Simulation summary

crystal & space group & theory & bulk modulus B [GPa] & expt. \\
\hline
Al7Mg2 & P-31m, no. 162 & DFT-r2SCAN & 74 & - \\
NbTaSi & Pnma, no. 62 & DFT-r2SCAN & 208 & - \\
Al6ZnZr & P4/mmm, no. 123 & DFT-r2SCAN & 98 & - \\
Ti9Al2Ni4O25 & P2_1/m, no. 11 & DFT-r2SCAN & 189 & - \\
sarcopside iron(II) phosphate & - & r2SCAN+U & 98 & - \\
LiMg7GeV15O32 & Cm, no. 8 & r2SCAN+U & 167 & - \\
AlAs (aluminum arsenide) & Pbca, no. 61 & r2SCAN+rVV10 & 68 & AlAs (zincblende, F-43m): bulk modulus 77 GPa \\
CsMgBi & P63/mmc & r2SCAN+rVV10 & 20 & - \\
NbAlO3 & P-6m2, no. 187 & DFT-r2SCAN & 248 & - \\
PtNi2Te2 & P2_1/m, no. 11 & DFT-r2SCAN & 78 & - \\
Hf7Hg2H & I4/mmm & DFT-r2SCAN & 107 & - \\
GaSr4NaAs2Te3 & Cccm, no. 66 & r2SCAN+rVV10 & 39 & - \\